First-principles data

Compound & Case & Theory & Remark & Result \\
\hline
3-atom Ir cluster on TiN(111) terminated by a complete NH layer at the positions of the next N layer & lowest flat-lying form & r2SCAN+rVV10 & an idealized termination; the flat form isn't level & shortest Ir-Ir distance within the cluster 2.22 Å; shortest distance to a surface N atom 1.98 Å; net Bader charge on the cluster -0.35 e; net Hirshfeld spin moment on the cluster 0.0 μB; adhesion energy against the free cluster frozen in this shape (positive if bound) 2.71 eV \\
a 4-atom Ir cluster on α-cristobalite SiO2(101) with 4.9 F per nm² & lowest heaped or upright form & r2SCAN+rVV10 & - & shortest Ir-Ir distance within the cluster 2.28 Å; shortest distance to a surface O atom 2.09 Å; net Bader charge on the cluster 0.05 e; net Hirshfeld spin moment on the cluster 4.0 μB; adhesion energy against the free cluster frozen in this shape (positive if bound) 1.01 eV \\
Ir3/Mo(110) & lowest heaped or upright form & r2SCAN+rVV10 & - & shortest Ir-Ir distance within the cluster 2.38 Å; shortest distance to a surface Mo atom 2.43 Å; net Bader charge on the cluster -1.68 e; net Hirshfeld spin moment on the cluster 0.9 μB; adhesion energy against the free cluster frozen in this shape (positive if bound) 12.00 eV \\